Calculated properties

At the r²SCAN ΔSCF on r²SCAN+rVV10 geometries level, a surface O atom (bonded to Si; accepting an H bond from N, accepting an H bond from O; 0.4 Å below the adsorbate-free surface's top heavy atom) beside reacted Zr(NEtMe)4 (turned into C12H34N4Zr (with H2 from the slab, on O)) on OH-terminated amorphous SiO2 (4.1 OH nm⁻²) (adsorbed at a surface density of 0.69 × 10¹⁴ per cm²) (remark: its lab check passed, but had no case like this; one small patch, and a learned potential made the glass; the surface is metastable, as it has a lower form; other products may be lower) shows a core-level O 1s binding energy (from the vacuum level of the adsorbate-free surface, calibrated to one measured line) of 535.44 eV, a core-level O 1s binding-energy shift (relative to the substrate's own line) of -2.77 eV, an initial-state part of the O 1s shift (relative to the substrate's own line) of -2.25 eV and a final-state (screening) part of the O 1s shift (relative to the substrate's own line) of -0.52 eV.